Computed values

Calculations on CuGaRhO$_4$ in Imma, No. 74 with r2SCAN+U yield an electron occupation of the 3d subshell per copper atom of 9.3, a band center ε_3d − E$_{VBM}$ of occupied Cu states of -3.58 eV, an electron occupation of the 4s subshell per gallium atom of 0.5, a band center ε_4s − E$_{VBM}$ of occupied Ga states of -6.47 eV, an electron occupation of the 4p subshell per gallium atom of 0.7 and a band center ε_4p − E$_{VBM}$ of occupied Ga states of -5.21 eV.

Calculations on CuIn2Se2S2 in C2 with r2SCAN+rVV10 yield an electron occupation of the 3d subshell per copper atom of 9.6, an occupied Cu 3d band centre relative to E$_F$ of -2.12 eV, an electron occupation of the 5s subshell per indium atom of 1.0, an occupied In 5s band centre relative to E$_F$ of -6.19 eV, an electron occupation of the 5p subshell per indium atom of 1.6 and an electron occupation of the 4p subshell per selenium atom of 4.5.

With r2SCAN, we obtain for BaTcH$_9$ in P6$_3$/mmc, No. 194 an electron occupation of the 5p subshell per barium atom of 6.0, a band center ε_5p − E$_{VBM}$ of occupied Ba states of -10.98 eV, an electron occupation of the 4d subshell per technetium atom of 6.1, a band center ε_4d − E$_{VBM}$ of occupied Tc states of -1.82 eV, an electron occupation of the 1s subshell per hydrogen atom of 1.2 and a band center ε_1s − E$_{VBM}$ of occupied H states of -1.77 eV.

Calculations on Y$_2$Cu$_2$O$_5$ in C2/m, No. 12 with r2SCAN+U yield an electron occupation of the 4d subshell per yttrium atom of 1.2, a band center ε_4d − E$_{VBM}$ of occupied Y states of -3.23 eV, an electron occupation of the 3d subshell per copper atom of 9.2, a band center ε_3d − E$_{VBM}$ of occupied Cu states of -3.83 eV, an electron occupation of the 2p subshell per oxygen atom of 5.0 and a band center ε_2p − E$_{VBM}$ of occupied O states of -2.69 eV.

With r2SCAN, we obtain for V12Sn3As in Pmmm an electron occupation of the 4s subshell per arsenic atom of 1.5, an occupied As 4s band centre relative to E$_F$ of -12.41 eV, an electron occupation of the 4p subshell per arsenic atom of 3.8 and an occupied As 4p band centre relative to E$_F$ of -4.73 eV.

Calculations on Ni$_3$Zn$_2$Si in Cmmm, No. 65 with r2SCAN yield an electron occupation of the 3d subshell per nickel atom of 9.0, an occupied Ni 3d band centre relative to E$_F$ of -2.23 eV, an electron occupation of the 3d subshell per zinc atom of 10, an occupied Zn 3d band centre relative to E$_F$ of -7.63 eV, an electron occupation of the 3p subshell per silicon atom of 3.3 and an occupied Si 3p band centre relative to E$_F$ of -5.19 eV.

Calculations on LaMg$_2$Ag$_2$ in I4/mmm, No. 139 with r2SCAN yield an electron occupation of the 5d subshell per lanthanum atom of 2.4, an occupied La 5d band centre relative to E$_F$ of -1.72 eV, an electron occupation of the 4f subshell per lanthanum atom of 0.1, an occupied La 4f band centre relative to E$_F$ of -1.44 eV, an electron occupation of the 4d subshell per silver atom of 9.8 and an occupied Ag 4d band centre relative to E$_F$ of -5.26 eV.

With r2SCAN+U, we obtain for Cs$_2$BaPu$_2$O$_7$ in I4/mmm, No. 139 an electron occupation of the 5p subshell per cesium atom of 5.9, a band center ε_5p − E$_{VBM}$ of occupied Cs states of -7.55 eV, an electron occupation of the 5p subshell per barium atom of 5.9, a band center ε_5p − E$_{VBM}$ of occupied Ba states of -11.33 eV, an electron occupation of the 6d subshell per plutonium atom of 1.6 and a band center ε_6d − E$_{VBM}$ of occupied Pu states of -3.22 eV.

With r2SCAN, we obtain for SrNi$_2$Cu$_4$ in I4/mmm, No. 139 an electron occupation of the 3d subshell per nickel atom of 9.0, an occupied Ni 3d band centre relative to E$_F$ of -1.31 eV, an electron occupation of the 3d subshell per copper atom of 9.8 and an occupied Cu 3d band centre relative to E$_F$ of -2.91 eV.

Calculations on Ba$_5$Pd$_2$Ga in I4/mcm, No. 140 with r2SCAN yield an electron occupation of the 4p subshell per gallium atom of 3.3 and an occupied Ga 4p band centre relative to E$_F$ of -0.77 eV.

With r2SCAN+U, we obtain for YbTi(PO$_4$)$_2$ in C2/m, No. 12 an electron occupation of the 5d subshell per ytterbium atom of 0.9, an occupied Yb 5d band centre relative to E$_F$ of -5.84 eV, an electron occupation of the 4f subshell per ytterbium atom of 13.4, an occupied Yb 4f band centre relative to E$_F$ of -1.31 eV, an electron occupation of the 3d subshell per titanium atom of 2.0 and an occupied Ti 3d band centre relative to E$_F$ of -4.36 eV.

With r2SCAN, we obtain for Co5Rh in C2/m an electron occupation of the 3d subshell per cobalt atom of 7.7, an occupied Co 3d band centre relative to E$_F$ of -3.29 eV, an electron occupation of the 4d subshell per rhodium atom of 8.4 and an occupied Rh 4d band centre relative to E$_F$ of -3.26 eV.

Calculations on AgFeV$_2$O$_7$ in P$\bar{1}$, No. 2 with r2SCAN+U yield an electron occupation of the 4d subshell per silver atom of 9.8, a band center ε_4d − E$_{VBM}$ of occupied Ag states of -1.65 eV, an electron occupation of the 3d subshell per iron atom of 5.6, a band center ε_3d − E$_{VBM}$ of occupied Fe states of -6.47 eV, an electron occupation of the 3d subshell per vanadium atom of 2.9 and a band center ε_3d − E$_{VBM}$ of occupied V states of -4.12 eV.

Calculations on Ag$_4$MnCl$_6$F in F$\bar{4}$3m, No. 216 with r2SCAN+U+rVV10 yield an electron occupation of the 4d subshell per silver atom of 9.8, an occupied Ag 4d band centre relative to E$_F$ of -2.02 eV, an electron occupation of the 3d subshell per manganese atom of 5.1, an occupied Mn 3d band centre relative to E$_F$ of -3.75 eV, an electron occupation of the 3p subshell per chlorine atom of 5.6 and an occupied Cl 3p band centre relative to E$_F$ of -2.91 eV.

Calculations on La$_2$AuSn$_8$ in P4/mmm, No. 123 with r2SCAN yield an electron occupation of the 5s subshell per tin atom of 1.6, an occupied Sn 5s band centre relative to E$_F$ of -7.01 eV, an electron occupation of the 5p subshell per tin atom of 2.4 and an occupied Sn 5p band centre relative to E$_F$ of -2.96 eV.

With r2SCAN+rVV10, we obtain for Tl2HgO2 in P21/c an electron occupation of the 6s subshell per thallium atom of 1.6, a band center ε_6s − E$_{VBM}$ of occupied Tl states of -3.68 eV, an electron occupation of the 6p subshell per thallium atom of 0.9, a band center ε_6p − E$_{VBM}$ of occupied Tl states of -2.99 eV, an electron occupation of the 5d subshell per mercury atom of 9.6 and a band center ε_5d − E$_{VBM}$ of occupied Hg states of -6.67 eV.

Calculations on Y$_3$Cu$_4$Ag$_2$ in C2/m, No. 12 with r2SCAN yield an electron occupation of the 4d subshell per yttrium atom of 2.2, an occupied Y 4d band centre relative to E$_F$ of -2.22 eV, an electron occupation of the 3d subshell per copper atom of 9.7, an occupied Cu 3d band centre relative to E$_F$ of -3.09 eV, an electron occupation of the 4d subshell per silver atom of 9.8 and an occupied Ag 4d band centre relative to E$_F$ of -5.47 eV.

Calculations on Sc5Rh4Ag in P4/mmm with r2SCAN yield an electron occupation of the 3d subshell per scandium atom of 1.8, an occupied Sc 3d band centre relative to E$_F$ of -2.49 eV, an electron occupation of the 4d subshell per rhodium atom of 8.4, an occupied Rh 4d band centre relative to E$_F$ of -2.90 eV, an electron occupation of the 4d subshell per silver atom of 9.8 and an occupied Ag 4d band centre relative to E$_F$ of -5.42 eV.

Calculations on Cs$_2$NiMnS$_4$ in Fddd, No. 70 with r2SCAN+rVV10 yield an electron occupation of the 5p subshell per cesium atom of 6.0, an occupied Cs 5p band centre relative to E$_F$ of -8.35 eV, an electron occupation of the 3d subshell per nickel atom of 8.5, an occupied Ni 3d band centre relative to E$_F$ of -2.62 eV, an electron occupation of the 3d subshell per manganese atom of 5.4 and an occupied Mn 3d band centre relative to E$_F$ of -3.02 eV.

Calculations on Nb$_3$V$_4$Fe$_2$ in P$\bar{1}$, No. 2 with r2SCAN yield an electron occupation of the 4d subshell per niobium atom of 4.3, an occupied Nb 4d band centre relative to E$_F$ of -2.02 eV, an electron occupation of the 3d subshell per vanadium atom of 4.0, an occupied V 3d band centre relative to E$_F$ of -1.77 eV, an electron occupation of the 3d subshell per iron atom of 6.8 and an occupied Fe 3d band centre relative to E$_F$ of -2.48 eV.

With r2SCAN+rVV10, we obtain for Cs$_3$TlAs$_2$ in Ibam, No. 72 an electron occupation of the 5p subshell per cesium atom of 5.9, a band center ε_5p − E$_{VBM}$ of occupied Cs states of -9.55 eV, an electron occupation of the 6s subshell per thallium atom of 1.3, a band center ε_6s − E$_{VBM}$ of occupied Tl states of -5.89 eV, an electron occupation of the 6p subshell per thallium atom of 1.8 and an electron occupation of the 4s subshell per arsenic atom of 1.7.

With r2SCAN, we obtain for Pd$_3$Ag$_2$Ga in Cmmm, No. 65 an electron occupation of the 4d subshell per palladium atom of 9.4, an occupied Pd 4d band centre relative to E$_F$ of -2.79 eV, an electron occupation of the 4d subshell per silver atom of 9.8, an occupied Ag 4d band centre relative to E$_F$ of -4.48 eV, an electron occupation of the 4s subshell per gallium atom of 1.2 and an occupied Ga 4s band centre relative to E$_F$ of -7.13 eV.

With r2SCAN, we obtain for La$_2$NiAu in P2$_1$/m, No. 11 an electron occupation of the 5d subshell per lanthanum atom of 2.3, an occupied La 5d band centre relative to E$_F$ of -1.98 eV, an electron occupation of the 4f subshell per lanthanum atom of 0.2, an occupied La 4f band centre relative to E$_F$ of -1.74 eV, an electron occupation of the 3d subshell per nickel atom of 8.9 and an occupied Ni 3d band centre relative to E$_F$ of -1.74 eV.

With r2SCAN+rVV10, we obtain for C16H32Cl2Ga2N2O2 in P-1 an electron occupation of the 4p subshell per gallium atom of 1.1, a band center ε_4p − E$_{VBM}$ of occupied Ga states of -3.70 eV, an electron occupation of the 2p subshell per carbon atom of 3.0, a band center ε_2p − E$_{VBM}$ of occupied C states of -4.43 eV, an electron occupation of the 2p subshell per oxygen atom of 4.7 and a band center ε_2p − E$_{VBM}$ of occupied O states of -3.85 eV.